First-principles data

Calculations on the F_i–F_O complex in monoclinic HfO2 (P2_1/c) (charge +1, spin 1/2, on the O site with 3 Hf at a mean 2.08 Å, about C1 symmetry, nucleus: Hf with 6 O at 2.04 to 2.22 Å and 2 F at 2.22 to 2.43 Å, 2.21 Å from the atom with the most spin) with DD-PBE0 on HSE06 geometries (remark: a lower, rearranged state exists) yield a Voronoi atomic spin population ρ of -0.003 electrons.

With PBE0-D3(BJ), we obtain for the gas-phase reaction Mg(iBu)2 → Mg(iBu) + iBu (remark: not checked against measurements) a bond dissociation enthalpy (BDE) at 298 K of 229.2 kJ/mol and an entropy of reaction at 298 K and 1 bar of 189 J/(mol K).

Calculations on a single Ti_Rh defect on a site 0.7 Å under the stepped (211) surface of Rh with rev-vdW-DF2 (remark: this method missed its lab check on pure metals) yield a formation energy of substitutional Ti on the Rh site (referenced to the elemental solids) of -2.48 eV and a segregation energy ΔE_seg referenced to a like site 4.5 Å beneath the surface (negative values favour this site) of -0.23 eV.

With r2SCAN on r2SCAN+rVV10 geometries, we obtain for a surface Ru atom (bonded to 6 Al and 4 Ru, and to C and Al of the adsorbate; 0.2 Å above the adsorbate-free surface's top heavy atom) beside reacted AlHMe2 (split into C2H6Al (on Ru) and H (on Ru)) on clean RuAl(110) slab (surface concentration Γ = 1.00 nm⁻²) (remark: other products may be lower) a Ru Bader charge (ground state) of -1.83 e and a final-state partial charge on Ru from Bader analysis, including the charge of the core hole of -1.63 e.

Calculations on the reaction [C4H10O3P]H* + Hf(NMe2)4 → [C4H10O3P]Hf(NMe2)3* + HNMe2 (Hf(NMe2)4 = tetrakis(dimethylamido)hafnium) at a full inhibitor layer of butylphosphonic acid (bound by BuPO3H2 + OH* → PC4H10O3* + H2O; 4.5 per nm²), less one molecule per cell, on hydroxylated m-ZrO2(-111) surface (4.5 bridging OH/nm²) (simulation cell cross-section 1.33 nm²) with ωB97M-V//r2SCAN+rVV10 (remark: not checked against measurements; a chelated product may be lower; the reference layer relaxed to a lower form) yield a ΔE_r for forming the adsorbed products from the non-interacting reactants of -2.28 eV and a reaction energy from the separated reactants to the separated products of -1.35 eV.

Calculations on the gas-phase reaction AlFCl2 → AlCl2 + F with CCSD(T)//PBE0-D3(BJ) (remark: not checked against measurements) yield a bond dissociation enthalpy (BDE) at 298 K of 644.3 kJ/mol.

With r2SCAN + SOC + Boltzmann transport with a constant mean free path, we obtain for half-Heusler MgNiBi (r2SCAN-relaxed structure) (remark: the same calculation in r2SCAN missed its lab check) a normal Hall coefficient at 295 K (low field, negative for n-type conduction) of 2.46 ×10⁻¹⁰ m³/C.

Calculations on an O atom (bonded to 4 Zn; 3.29 Å from the defect) at interstitial H (charge -1; as H on metal; nearest metals Zn at 1.7 Å, In at 1.9 Å, Zn at 2.5 Å, In at 2.9 Å and Zn at 3.2 Å) in non-crystalline In–Ga–Zn oxide with [In]:[Ga]:[Zn] = 1:1:4 with r²SCAN (remark: not checked against measurements; a learned potential made the glass; usually not the lowest form at this charge; without the cell's charged background, about 0.2 eV higher per unit of positive charge; with the core hole its sign may differ) yield an O 1s XPS binding energy shift (initial-state approximation) referenced to the mean of all O sites in the defect-free film of 0.13 eV and an initial-state oxygen 1s core-electron binding energy minus that of the same atom without the defect of 0.21 eV.

Calculations on a free-standing (001) film of 6 cation layers cut from polar orthorhombic (Pca21) HfO2 (polar axis c, 1×2 cell, with 2 × (OH⁻ added on the positive face and H⁺ added on the negative face), doped with 1 Al for Hf and 1 interstitial H per 52 Å² cell, dopants in the middle layers) with r2SCAN on r2SCAN+rVV10 geometries (remark: not checked against measurements) yield an Al dopant formation energy with α-Al2O3 and H2O as sources and monoclinic HfO2 as sink of 0.590 eV per Al.

With r²SCAN, we obtain for an In atom (with a share of the trapped electrons; neighbours O at 2.13, 2.21, 2.27 and 2.27 Å; nearest metal In at 2.72 Å; 5.64 Å from the defect) at interstitial H (charge -1; as a hydroxyl; nearest metals In at 2.6 Å, In at 2.6 Å, In at 2.6 Å, In at 2.8 Å and In at 3.1 Å) in amorphous In-Ga mixed oxide with a molar In-to-Ga ratio of 3:1 (remark: such values missed their lab check, which had only other elements; a learned potential made the glass; it may ionize in a larger cell; metals trap two of the electrons, and in HSE06 such forms are almost never as stable as charge +1; includes a lasting rearrangement of the glass) a ¹¹⁵In NQCC (C_Q) of -274 MHz and an asymmetry η_Q of the quadrupole coupling tensor of 0.25.

With rev-vdW-DF2, we obtain for the reaction WBr5(g) + 9/2 SiH4(g) → WSi2(s) + 5/2 SiBr2(g) + 9 H2(g) (remark: this method missed its lab check, putting depositions too far uphill) a reaction energy without zero-point or thermal corrections of -0.99 eV, a free energy change of the reaction at 200 °C, 1 bar of each gas of -4.72 eV, a free energy change of the reaction at 300 °C, 1 bar of each gas of -5.42 eV and a free energy change of the reaction at 400 °C, 1 bar of each gas of -6.13 eV.

Calculations on the H_i defect in 3R-MoS2 with HSE yield a d_min(H–S), q = +1 of 1.36 angstrom, a d_min(H–S), q = 0 of 1.37 angstrom and a d_min(H–S), q = -1 of 1.40 angstrom.

With PBEsol + defect scattering theory, we obtain for the B_i defect in CoSi (P2_13) (remark: not checked against measurements; only the initial slope, as a whole at.% may add far less; may not be converged with the cell's size) a specific residual resistivity (dilute limit) of 609 μΩ cm per at.%.

Calculations on the band of the bend of SiH bonded to three Si (2 modes per cell) at the reacting site after the step GeH4(g) → GeH3* + H* (at neighbouring atoms of two dimers in one row (bare Si and bare Ge)) on clean Si(001)-2×1 (2.4 nm² cell) with rev-vdW-DF2 (remark: not checked against measurements; the product may have lower forms) yield a surface-normal component of the infrared intensity per cell of 0.0 km/mol.

Calculations on a surface Ti atom (bonded to 6 Si, and to 2 O of the adsorbate; 0.1 Å above the adsorbate-free surface's top heavy atom) beside intact adsorbed RuO4 on clean (001)-oriented C54 TiSi2 surface (surface concentration Γ = 0.64 nm⁻²) with r2SCAN ΔSCF on r2SCAN+rVV10 geometries (remark: its lab check passed, but had no case like this; the thin slab distorts; the surface is metastable, as it has a lower form; partly dissociated, with a bond stretched by over 18%; its calibration, in a metal, may not carry over; at best metastable, as a reacted form is lower; a bond of the surface opens) yield a Ti 2p3/2 binding energy (referenced to the Fermi level, calibrated to one measured line) of 454.37 eV.

Calculations on the H-transfer step from adsorbed HCHO to the Ir(211) surface, HCHO* → HCO* + H* with rev-vdW-DF2 (remark: not checked against measurements) yield a ΔE_rxn (species adsorbed separately) of -0.66 eV.